DFT results

| Formula | Space group | Theory | Magnetization M [μB/atom] |
|---|---|---|---|
| orthorhombic titanium niobium arsenide (TiNbAs) | Pnma, orthorhombic | r2SCAN | 0.0 |